With DD-RSH-CAM with spin-orbit coupling, we obtain for β-AlAsO4 a computed difference between the lowest direct and fundamental band gaps (E_dir − Eg) in DD-RSH-CAM of 0.01 eV.